## ZB indium(III) phosphide, niobium substitutional on indium, net spin 1 μB at charge +1 and 2 μB at charge 0
HISS results
remark: such values missed their lab check
vertical transition energy for radiative electron capture, initial charge state +1: 0.93 eV
vertical optical ionization energy, electron to the conduction band, initial charge state 0: 1.27 eV
vertical photoluminescence energy for hole capture at charge 0: 0.46 eV
vertical optical transition energy for hole ionization at q = +1: 0.80 eV

## Ti (titanium) (P6₃/mmc)
r2SCAN results
remark: not checked against measurements
area-normalized bulk ballistic conductance G_bal/A along [0001] at 300 K: 0.686 ×10¹⁵ S/m²

## gaseous Sc(NH2)(NEtMe)2⁺, doublet, rearranged, cation of: amidobis(ethylmethylamido)scandium
ωB97X-D3(BJ) results
Sc partial atomic charge (Hirshfeld): 0.62 e
Hirshfeld atomic spin population of scandium: 0.02

## BN (boron nitride) (F-43m), interstitial H at the full screw dislocation core, Burgers vector 1/2⟨110⟩, line along ⟨110⟩, lowest core structure found, one defect per 10.2 Å of line
r2SCAN results
distance between H and its closest neighboring atom at the core, charge +1: 1.11 Å
net atomic charge of H at the dislocation core from Löwdin population analysis, charge state +1: 0.33 e
separation between the most favourable binding site and the centre of the dislocation core in charge state +1: 0.6 Å
ΔV/V (Voronoi) of its most favorable site in the clean core (q = +1): 7.8 %

## amorphous In-Ga-Zn-O (In:Ga:Zn = 2:1:3), Zn atom (bonded to 4 O; 2.45 Å from the defect) at interstitial H (charge +1; as a hydroxyl; nearest metals In at 2.4 Å, Zn at 2.4 Å, Zn at 2.5 Å, Zn at 2.6 Å and Zn at 2.7 Å)
HSE06 on r2SCAN geometries results
remark: such values missed their lab check; a learned potential made the glass; the sign means little, as η is near 1
C_Q(⁶⁷Zn): 15.7 MHz

## adsorbate-free Co(0001), C atom (bonded to 3 H and C) of intact adsorbed Pt(MeCp)Me3, coverage 1.19 per nm²
RPBE ΔSCF on r2SCAN+rVV10 geometries results
remark: not checked against measurements; at best metastable, as a reacted form is lower
core-level C 1s binding-energy shift (relative to C bonded to 3 H and C in gaseous Pt(MeCp)Me3, after adding the adsorbate-free surface's work function): -0.81 eV

## CuInP₂S₆-type monolayer of CuInP₂Se₆, at -2% biaxial strain, uniform polarization reversal at fixed lattice
PBEsol in Quantum ESPRESSO on VASP's geometries results
remark: not checked against measurements
energy barrier for polarization switching: 18.01 meV per 10-atom cell

## m-HfO₂(001) between two Ti₃AlC(001) contacts, C atom (bonded to 5 Ti at 2.02 to 2.09 Å and 1 Al at 2.07 Å; bonded to the added Al; 2.1 Å into the electrode from the electrode's outer plane) at Al on Ti's site (in the electrode's outer plane) in a stack
r2SCAN ΔSCF results
remark: atoms' shifts narrowly missed their lab check; one small model of the interface; the stack's own moments are left out
XPS binding-energy shift of C 1s from the same atom's defect-free value: 0.07 eV

## O* on Ir(111) with 6.8 pre-adsorbed CN* per nm², 1.03 nm² cell
RPBE//rev-vdW-DF2 results
remark: the same calculation in rev-vdW-DF2 missed its lab check on clean surfaces; the layer rearranges into a higher form than its reference, and a lower one may exist; the search may have missed a lower arrangement of the layer
formation energy (reference species: H₂O(g), H₂(g)): 1.29 eV
weakening of adsorption relative to the clean surface (positive if weaker): 0.45 eV

## bare cubic TaN(100), distorted, surface N atom (bonded to 5 Ta, and to Zr of the adsorbate; 0.6 Å below the adsorbate-free surface's top heavy atom) beside intact adsorbed ZrCl4, coverage 0.65 per nm²
PBEsol ΔSCF on r2SCAN+rVV10 geometries results
remark: its lab check passed, but had no case like this; the thin slab distorts; the surface is metastable, as it has a lower form; the slab is probably too thin, so it may be 0.4 eV off
EB(N 1s) (EF = 0, calibrated to one experimental line): 398.33 eV
N 1s relative binding energy (substrate line set to zero): -0.30 eV

## gas-phase protolysis NbCp(CO)4 + HI → NbI(CO)4 + CpH
transition-state theory with Eckart tunneling on ωB97M-V//ωB97X-D3(BJ) results
remark: this method missed its lab check on rates
common logarithm of the high-pressure limiting rate coefficient in cm³ molecule⁻¹ s⁻¹ at 100 °C: -31.4
common logarithm of the high-pressure limiting rate coefficient in cm³ molecule⁻¹ s⁻¹ at 200 °C: -27.8
common logarithm of the high-pressure limiting rate coefficient in cm³ molecule⁻¹ s⁻¹ at 300 °C: -25.4
common logarithm of the high-pressure limiting rate coefficient in cm³ molecule⁻¹ s⁻¹ at 400 °C: -23.7

## hydroxylated (0001) surface of wurtzite ZnO with 5.6 bridging OH groups per nm², surface Zn atom (bonded to 3 O, and to O of the adsorbate; 1.3 Å below the adsorbate-free surface's top heavy atom; one of 2 alike) beside the adsorbed product of the step OH* + tBuOH → OtBu* + H2O, coverage 0.92 per nm²
PBEsol ΔSCF on r2SCAN+rVV10 geometries results
remark: the slab has an unscreened polarization field; the slab's own field lowers the top's lines by roughly 0.2 eV against the substrate's; the product may have lower forms
Zn 2p3/2 relative binding energy (substrate line set to zero): 0.18 eV

## m-zirconium oxide, calcium–fluorine defect pair (Ca(Zr)–F(O)), charge 0, spin 1/2, on the O site with 3 Zr at a mean 2.09 Å, about C1 symmetry, nucleus: O with 2 Zr at 2.06 to 2.14 Å, 1 O at 2.13 Å and 1 Ca at 2.36 Å, with the most spin
HSE06 results
remark: this charge is never the stable one
oxygen-17 hyperfine interaction tensor eigenvalue closest to zero: 48.7 MHz
intermediate-magnitude principal value of the ¹⁷O hyperfine tensor: 50.5 MHz
¹⁷O A-tensor eigenvalue of largest magnitude: -241 MHz
A_iso^core(¹⁷O): 83.5 MHz

## amorphous Ga-Zn oxide (Ga:Zn = 5:1), Ga atom (bonded to 5 O at 1.86 to 2.00 Å), defect-free, quenched sample 4
LAK on r2SCAN geometries results
remark: such values missed their lab check; a learned potential made the glass
⁷¹Ga QCC (C_Q): -14.7 MHz

## polar o-HfO₂ with 6.25% of the cations replaced by Nd and 1.56% of the O sites left vacant as compensation, (111) film at 0% biaxial strain, one quasi-random Hf30Nd2O63 cell, uniform polarization reversal through the tetragonal structure
r2SCAN+rVV10 results
remark: the tetragonal structure is distorted; 4f levels left out
V/N_cation at the transition state: 33.78 Å³
theoretical energy band gap (at the transition state): 4.67 eV

## a-GaZnO (Ga:Zn = 1:5), O atom (of a hydroxyl; neighbours Ga at 1.84 Å (which has 4 O), Zn at 2.03 Å (4 O); H at 0.987 Å; 0.99 Å from the defect) at interstitial H (charge +1; as a hydroxyl; nearest metals Zn at 2.3 Å, Zn at 2.4 Å, Zn at 2.4 Å, Ga at 2.6 Å and Zn at 3.1 Å)
LAK ΔSCF on r2SCAN geometries results
remark: a learned potential made the glass; includes a lasting rearrangement of the glass; without the cell's charged background, about 0.2 eV higher per unit of positive charge
XPS chemical shift ΔEb of the O 1s level relative to its mean in the defect-free film: 1.30 eV

## the gas-phase insertion MoHCp(CO)3 + SiH2 → Mo(SiH3)Cp(CO)3
PW6B95-D3(BJ)//ωB97X-D3(BJ) results
remark: the same calculation in ωB97M-V missed its lab check on activation energies; a lower saddle may exist; one step's saddle wasn't found in DFT
ΔHTS (298 K, singlet, step 2 of 2, vs. separated reactants): -88.8 kJ/mol

## clean Mo(110) + 1.2 Br/nm², recoil ejection of MoBr from the surface, kick along the outward normal to the group MoBr as a whole with ligands that it shared with its neighbours, which has 10 Mo-Mo and 2 Br-Mo bonds to the surface and whose Mo lies 2.09 Å below the highest atom, 0.84 nm² cell at 0 K
r2SCAN results
remark: this method missed its lab check on differences between elements' cohesive energies
unrelaxed removal energy of neutral MoBr (all atoms fixed): 8.30 eV

## a free-standing (001) film of 6 cation layers cut from monoclinic (P21/c) Hf0.5Zr0.5O2, Hf and Zr in alternate planes, 2×1 cell, bare, doped with 1 Ge for Hf per 53 Å² cell, dopants in the second cation layer at the face with the lower vacuum level before doping
LDA on r2SCAN+rVV10 geometries results
remark: the same calculation in r2SCAN+rVV10 missed its lab check
Ge segregation energy relative to the film center, negative when favorable: -0.070 eV per Ge

## a-InZnO (In:Zn = 1:5), O atom (bonded to 4 Zn at 1.97 to 2.04 Å), defect-free, quenched sample 6
r2SCAN with semicore states results
remark: such values missed their lab check; a learned potential made the glass
¹⁷O quadrupolar coupling constant C_Q: 2.71 MHz

## AlIr (Pm-3m), vacancy-assisted cobalt migration, on Ir's site, paired with a vacancy of Ir
PBEsol on r2SCAN geometries results
remark: not checked against measurements; may not be converged with the cell's size
vacancy–solute binding energy, positive for attraction: -0.15 eV

## reaction Hf(N(CH3)2)4(NH2)* → Hf(N(CH3)2)3(NH2)* + N(CH3)2* on Hf/N-terminated HfN(100)
RPBE//rev-vdW-DF2 results
remark: this method puts whole depositions too far uphill
reaction energy for separately adsorbed reactants and products: -0.89 eV

## MgO (Fm-3m), Fe on Mg's site, net spin 4 μB at charge +2 and 5 μB at charge +1
r2SCAN results
remark: such energies were too low in their lab check
vertical transition energy for radiative electron capture, initial charge state +2: 4.26 eV
vertical optical transition energy for hole ionization at q = +2: 1.43 eV

## a-InZnO (In:Zn = 5:1), In atom (bonded to 6 O at 2.14 to 2.28 Å), defect-free, quenched sample 5
LAK on r2SCAN geometries results
remark: such values missed their lab check, which had only other elements; a learned potential made the glass
¹¹⁵In NQCC (C_Q): 127 MHz

## amorphous In-Ga-Zn-O (In:Ga:Zn = 2:3:1), O atom (bonded to 2 Ga and 1 Zn; 2.56 Å from the defect) at interstitial H (charge -1; as a hydroxyl; nearest metals Ga at 2.3 Å, Zn at 2.5 Å, Zn at 2.8 Å, Ga at 2.9 Å and In at 2.9 Å)
r2SCAN results
remark: not checked against measurements; a learned potential made the glass; it may ionize in a larger cell; metals trap two of the electrons, and in HSE06 such forms are almost never as stable as charge +1; without the cell's charged background, about 0.2 eV higher per unit of positive charge; with the core hole its sign may differ
initial-state chemical shift of the O 1s binding energy from its mean in the defect-free film: -0.66 eV
ΔEB(O 1s, initial state) with respect to the same site in the defect-free cell: -0.14 eV

## In₂O₃ (indium sesquioxide) (Ia-3), bixbyite-type structure, in shear on (011) along [11-1], other stresses relaxed
r2SCAN results
energy increase ΔE relative to the unsheared crystal at 1.4% shear strain: 0.5 meV/atom
energy increase ΔE relative to the unsheared crystal at 3.5% shear strain: 3.2 meV/atom
energy increase ΔE relative to the unsheared crystal at 7% shear strain: 12.8 meV/atom
energy increase ΔE relative to the unsheared crystal at 10.5% shear strain: 28.5 meV/atom
energy increase ΔE relative to the unsheared crystal at 14% shear strain: 50.1 meV/atom
energy increase ΔE relative to the unsheared crystal at 17.5% shear strain: 77.3 meV/atom

## 2H-aluminium nitride, hafnium–yttrium defect pair (Hf(Al)–Y(Al)), charge 0, spin 1/2, about C1 symmetry, nucleus: Al with 4 N at 1.88 to 1.89 Å, 5.31 Å from the atom with the most spin
HSE06 results
remark: the isotropic part lacks core polarization
²⁷Al principal hyperfine constant Aii (smallest in magnitude): 20.6 MHz
principal ²⁷Al hyperfine coupling of second-largest magnitude: 20.6 MHz
largest-magnitude principal component of A(²⁷Al): 23.5 MHz

## gaseous Ni(CO)3(PMe3), name: tricarbonyl(trimethylphosphine)nickel
r2SCAN-D4//ωB97X-D3(BJ) results
remark: not checked against measurements; the double hybrid and the other functionals disagree; the ion is at best metastable; a dipole-bound anion wouldn't show in this basis
adiabatic electron affinity for forming the anion as weakly bound fragments: 0.15 eV

## homogeneous gas reaction in which Pt(CH₃)₂(CO)₂ and SiCl(CH₃)₃ swap ligands to yield Pt(CH₃)Cl(CO)₂ and Si(CH₃)₄
ωB97M-V//ωB97X-D3(BJ) results
remark: not checked against measurements
H(products) − H(reactants) at 298 K: 13.3 kJ/mol
ΔGr at 1 bar and 100 °C: 18.6 kJ/mol
ΔGr at 1 bar and 200 °C: 19.9 kJ/mol
ΔGr at 1 bar and 300 °C: 21.1 kJ/mol
ΔGr at 1 bar and 400 °C: 22.4 kJ/mol

## O interstitial near the amorphous Al₂O₃/monolayer MoS₂ interface, 5.5 Å into the amorphous Al2O3 from interface 1, bonded to 2 Al + 1 O at charge +1, bonded to 3 Al at charge -2
HSE06+D3(BJ) results
remark: one site in one model; a metastable level; its depth differs with its charge; this method missed its lab check; includes rebonding
mass-weighted displacement ΔQ between charge states 0 and -1: 16.7 amu^½ Å

## 4H-carborundum, complex of a silicon antisite on the carbon site and a vanadium substitutional on silicon, 4H polytype, charge 0, spin 1/2, on the quasi-cubic site of C and the quasi-cubic site of Si, about C1 symmetry, nucleus: C with 3 Si at 1.85 to 1.86 Å and 1 V at 1.99 Å, 1.99 Å from the atom with the most spin
r2SCAN on HSE06 geometries results
remark: in a test radical the isotropic part was over 25% off the all-electron value
isotropic HFCC for ¹³C: -7.24 MHz
¹³C anisotropic hyperfine parameter b (A∥ = a + 2b): 2.92 MHz

## heavily doped AlSb (F-43m) with 3.12% substitution of Al by Cd ([Cd] = 5.4×10²⁰ cm⁻³), periodic array of neutral dopants, at the undoped r2SCAN+rVV10 lattice, no spin-orbit coupling
r2SCAN results
remark: not checked against measurements
theoretical undoped host band gap: 1.469 eV